Computed values

We ran MACE-MPA-0 (machine-learned potential) on CsNa2Bi in Pmmn (-0.5% uniaxial strain along [010]) and found that its min. optical phonon freq. at Γ (imag. as negative) is 37.00 1/cm.
We ran PBEsol on the calcium indium gallium telluride CaInGaTe4 in I-4, No. 82 and found that its mean atomic volume is 32 Å^3/atom.
When FeRhSi2 in P4/mmm (on the lattice of FeCoSi2) is calculated with BLYP, the total magnetic moment per atom is 0.2 μ_B/atom.
When the magnesium mercury zinc selenide Mg2HgZnSe4 in I-42m, No. 121 is calculated with HISS+SOC, the mean atomic volume is 26 Å^3/atom.
When the barium lead germanide Ba2PbGe in C2, No. 5 is calculated with vdW-DF2, the electronic DOS in a window of about ±0.4 eV centered on the Fermi energy is 0.483 states/eV per atom.
We ran HSE06 on K3F2Br in Immm, No. 71 (+4.5% axial strain in the [100] direction) and found that its min. optical phonon freq. at Γ (imag. as negative) is 44.12 1/cm.
When HgCu2GeSe2Te2 in Fmm2, No. 42 (-1.6% (010) biaxial strain) is calculated with r2SCAN+SOC, the electronic DOS in a window of about ±0.2 eV centered on the Fermi energy is 0.046 states/eV per atom.
When the Ta-Nb-Fe compound TaNb5Fe2 in I4/mmm, No. 139 is calculated with HSE06, the min. optical phonon freq. at Γ (imag. as negative) is 99.91 1/cm.
When PtZrS2Se2 in P3m1, No. 156 is calculated with rVV10, the E_f is -0.9 eV/atom.
When SnHg4S4Te in R3m, No. 160 is calculated with r2SCAN, the mean atomic volume is 23 Å^3/atom.
We ran PBEsol on Zn4MgSe3Te2 in R3m, No. 160 (-1% (0001) biaxial strain) and found that its min. optical phonon freq. at Γ (imag. as negative) is 24.83 1/cm.
We ran PBEsol on GeSi5 in P3m1, No. 156 (-0.75% (0001) biaxial strain) and found that its E_strained − E_unstrained is 1.534 meV/atom and its direction-averaged in-plane stress σip (positive for tension) is -1.619 GPa.
We ran N12 on fluorite CaF2 (+3% (110) biaxial strain) and found that its E_strained − E_unstrained is 8.653 meV/atom and its direction-averaged in-plane stress σip (positive for tension) is 3.978 GPa.
When K3PSe3S in Cm, No. 8 is calculated with PBEsol0, the computed band gap is 4.0 eV.
We ran r2SCAN+D4 on Lu3CuO6 in P-1 (+2% uniaxial strain along [100]) and found that its mean atomic volume is 12 Å^3/atom.
When Au2Rb4HCl in P2/m, No. 10 is calculated with HISS, the mean atomic volume is 38 Å^3/atom.